DFT results

With r2SCAN meta-GGA, we obtain for La3Pt4Al2 (C2/m) a partial DOS of La 5d states at E$_{F}$ per eV and La atom of 0.93, a partial DOS of La 4f states at E$_{F}$ per eV and La atom of 0.11, a partial DOS of Pt 5d states at E$_{F}$ per eV and Pt atom of 0.22 and a partial DOS of Al 3p states at E$_{F}$ per eV and Al atom of 0.73.